Computed values

Within PBEsol, YAuZn4 in F-43m is found to have a volume of 17 Å³ per atom.

Nb2Mn4GeSi in P4/mmm was studied in BEEF-vdW, where its volume equals 13 Å³ per atom.